First-principles data

- MgSiAs₂, thin (112̄0)-oriented layer, about 10 Å thick (on the ordered crystal's own axes), with Bi for the outermost As: HSE calculated band gap 0.73 eV
- (100)-oriented TiBrCl surface in P4/nmm, 6.9 Å film: GGA-PBEsol electron affinity (EA) 3.60 eV